DFT results

Q: What does r²SCAN+rVV10 give for Cs₂NaGdSb₂ (Ibam)?
A: The net spin moment is 0.0 μB per atom.

Measurements on KNH2 (P21/m) find a formation enthalpy of -28.3 kcal/mol (298 K).
Task: estimate the r²SCAN+rVV10 result for KNH2 (P21/m).
Answer: ΔHf -0.5 eV/atom